compound & case & functional & remark & initial-state contribution to the Ga 1s binding energy shift from the average over Ga atoms in the defect-free film [eV] & defect-induced initial-state shift in the Ga 1s binding energy of the same atom [eV] \\
\hline
amorphous indium gallium zinc oxide with an atomic ratio of In:Ga:Zn = 1:4:1 & Ga atom (neighbours O at 1.83, 1.89 and 1.94 Å; H at 1.52 Å; nearest metal Ga at 3.11 Å; 1.52 Å from the defect) at an O vacancy holding one H (charge -1; as H on metal; the missing O was bonded to 1 In and 2 Ga; nearest metals In at 1.7 Å, Ga at 1.9 Å, Ga at 1.9 Å, Ga at 3.2 Å and Ga at 3.6 Å) & r2SCAN meta-GGA & not checked against measurements; a learned potential made the glass; metals trap two of the electrons, and in HSE06 such forms are almost never as stable as charge +1; without the cell's charged background, about 0.2 eV higher per unit of positive charge; with the core hole its sign may differ & -0.13 & -0.07 \\
non-crystalline Ga2O3 & Ga atom (bonded to 5 O; 2.42 Å from the defect) at interstitial H (charge -1; as a hydroxyl; nearest metals Ga at 2.4 Å, Ga at 2.4 Å, Ga at 2.9 Å, Ga at 3.3 Å and Ga at 3.4 Å) & r2SCAN meta-GGA & not checked against measurements; a learned potential made the glass; metals trap two of the electrons; includes a lasting rearrangement of the glass; without the cell's charged background, about 0.2 eV higher per unit of positive charge; with the core hole its sign may differ & 0.12 & 0.19 \\
amorphous indium gallium oxide with an atomic In:Ga ratio of 1:5 & Ga atom (bonded to 4 O; to 5 O without the defect; 2.08 Å from the defect) at an O vacancy with one H 3.2 Å away (charge -1; as H on metal; the missing O was bonded to 3 Ga; the metals nearest to the vacant site are Ga at 1.6 Å, In at 1.8 Å, Ga at 2.1 Å, Ga at 3.1 Å and Ga at 3.4 Å) & r2SCAN meta-GGA & not checked against measurements; a learned potential made the glass; metals trap two of the electrons, and in HSE06 such forms are almost never as stable as charge +1; without the cell's charged background, about 0.2 eV higher per unit of positive charge; with the core hole its sign may differ & 0.64 & 0.16 \\
amorphous In-Ga-Zn oxide (In:Ga:Zn = 1:1:4) & Ga atom (bonded to 4 O; 3.04 Å from the defect) at an O vacancy holding one H (charge +1; as H on metal; the missing O was bonded to 2 In and 2 Zn; nearest metals In at 1.9 Å, Zn at 2.0 Å, Zn at 2.2 Å, In at 3.0 Å and Ga at 3.0 Å) & r2SCAN meta-GGA & not checked against measurements; a learned potential made the glass; without the cell's charged background, about 0.2 eV higher per unit of positive charge; with the core hole its sign may differ & 0.62 & 0.67 \\
amorphous gallium zinc oxide with an atomic Ga:Zn ratio of 5:1 & Ga atom (bonded to 5 O; 3.80 Å from the defect) at interstitial H (charge +1; as a hydroxyl; nearest metals Ga at 2.4 Å, Ga at 2.4 Å, Ga at 2.8 Å, Ga at 3.0 Å and Ga at 3.1 Å) & r2SCAN meta-GGA & not checked against measurements; a learned potential made the glass; without the cell's charged background, about 0.2 eV higher per unit of positive charge; with the core hole its sign may differ & 0.33 & 0.01 \\
amorphous gallium zinc oxide with an atomic Ga:Zn ratio of 2:1 & Ga atom (neighbours O at 1.87, 1.87 and 1.93 Å; H at 1.55 Å; nearest metal Zn at 2.80 Å; 1.55 Å from the defect) at an O vacancy holding two H (charge 0; as two H on metals; the missing O was bonded to 2 Ga and 1 Zn; nearest metals Ga at 1.7 Å, Ga at 1.9 Å, Zn at 2.0 Å, Zn at 3.0 Å and Ga at 3.1 Å) & r2SCAN meta-GGA & not checked against measurements; a learned potential made the glass; with the core hole its sign may differ & -0.06 & -0.40 \\
amorphous gallium zinc oxide with an atomic Ga:Zn ratio of 1:5 & Ga atom (bonded to 4 O; 3.69 Å from the defect) at an O vacancy (charge 0; the missing O was bonded to 4 Zn; nearest metals Zn at 1.5 Å, Zn at 1.8 Å, Zn at 1.9 Å, Zn at 2.5 Å and Zn at 3.3 Å) & r2SCAN meta-GGA & not checked against measurements; a learned potential made the glass; with the core hole its sign may differ & 0.31 & 0.11 \\
amorphous indium gallium zinc oxide with an atomic ratio of In:Ga:Zn = 2:3:1 & Ga atom (with a share of the trapped electrons; neighbours O at 1.89, 1.91 and 2.01 Å; nearest metal Ga at 2.60 Å; 1.58 Å from the defect) at an O vacancy with one H 2.1 Å away (charge -1; as H on metal; the missing O was bonded to 1 In and 2 Ga; the metals nearest to the vacant site are Ga at 1.6 Å, Ga at 1.6 Å, In at 2.3 Å, Ga at 3.5 Å and Ga at 3.8 Å) & r2SCAN meta-GGA & not checked against measurements; a learned potential made the glass; metals trap two of the electrons, and in HSE06 such forms are almost never as stable as charge +1; without the cell's charged background, about 0.2 eV higher per unit of positive charge; with the core hole its sign may differ & 0.49 & 0.05 \\